| crystal | symmetry | functional | result |
|---|---|---|---|
| ScPdSi | Pnma | r²SCAN | average interband ε_2 from 800 to 2500 nm 25.3; ⟨σ_abs⟩/V over the 700–1350 nm band for a small sphere in H₂O 6.1 μm² per μm³; ⟨σ_abs⟩/V over the 400–700 nm band for a small sphere in H₂O 17.2 μm² per μm³ |
| Fe7Ni5 | P4/mmm | r²SCAN | average interband ε_2 from 800 to 2500 nm 15.5; ⟨σ_abs⟩/V over the 700–1350 nm band for a small sphere in H₂O 5.6 μm² per μm³; ⟨σ_abs⟩/V over the 400–700 nm band for a small sphere in H₂O 13.8 μm² per μm³ |
| SrCu9Zn2 | I41/amd | r²SCAN | average interband ε_2 from 800 to 2500 nm 51.6; ⟨σ_abs⟩/V over the 700–1350 nm band for a small sphere in H₂O 1.7 μm² per μm³; ⟨σ_abs⟩/V over the 400–700 nm band for a small sphere in H₂O 23.7 μm² per μm³ |
| Sb2S | P-3m1 | r²SCAN+D4 | average interband ε_2 from 800 to 2500 nm 14.8 |
| Zr2NiGe2 | C2/m | r²SCAN | average interband ε_2 from 800 to 2500 nm 29.5; ⟨σ_abs⟩/V over the 700–1350 nm band for a small sphere in H₂O 5.0 μm² per μm³; ⟨σ_abs⟩/V over the 400–700 nm band for a small sphere in H₂O 13.0 μm² per μm³ |
| Ca3Ni4Sn4 | I-43m | r²SCAN | average interband ε_2 from 800 to 2500 nm 31.3; ⟨σ_abs⟩/V over the 700–1350 nm band for a small sphere in H₂O 5.3 μm² per μm³; ⟨σ_abs⟩/V over the 400–700 nm band for a small sphere in H₂O 17.3 μm² per μm³ |
| C14 Ta2Ni3Si | - | r²SCAN | average interband ε_2 from 800 to 2500 nm 41.9; ⟨σ_abs⟩/V over the 700–1350 nm band for a small sphere in H₂O 3.8 μm² per μm³; ⟨σ_abs⟩/V over the 400–700 nm band for a small sphere in H₂O 13.1 μm² per μm³ |
| BaPdSi3 | I4mm | r²SCAN | average interband ε_2 from 800 to 2500 nm 31.8; ⟨σ_abs⟩/V over the 700–1350 nm band for a small sphere in H₂O 6.3 μm² per μm³; ⟨σ_abs⟩/V over the 400–700 nm band for a small sphere in H₂O 14.2 μm² per μm³ |